First-principles data

According to the Bethe-Salpeter equation (on r²SCAN's bands), RbBiO2 in C2/c has a total oscillator strength of the first bright excitonic transition of 0.14 per nm³, an exciton singlet–triplet splitting of 249.6 meV, a BSE binding energy of the lowest singlet exciton of 0.757 eV and an energy offset ΔE of the lowest optically bright exciton from the lowest singlet state of 468 meV.
At the the Bethe-Salpeter equation (on r²SCAN's bands) level, O1-NiO2 in P-3m1 shows a total oscillator strength of the first bright excitonic transition of 0.29 per nm³, an exciton singlet–triplet splitting of 270.5 meV, a BSE binding energy of the lowest singlet exciton of 0.208 eV and an energy offset ΔE of the lowest optically bright exciton from the lowest singlet state of 90 meV.
According to the Bethe-Salpeter equation (on r²SCAN's bands), rock-salt cesium hydride in Fm-3m has a total oscillator strength of the first bright excitonic transition of 3.03 per nm³, a f_osc (first bright exciton, optimal polarization) of 3.0 per nm³, a BSE binding energy of the lowest singlet exciton of 0.593 eV and an energy offset ΔE of the lowest optically bright exciton from the lowest singlet state of 0.000 meV.
At the the Bethe-Salpeter equation (on r²SCAN's bands) level, Hg3TiSe2F6 in P-3m1 shows a total oscillator strength of the first bright excitonic transition of 9.29 per nm³, an exciton singlet–triplet splitting of 332.5 meV, a BSE binding energy of the lowest singlet exciton of 0.474 eV and an energy offset ΔE of the lowest optically bright exciton from the lowest singlet state of 0.000 meV.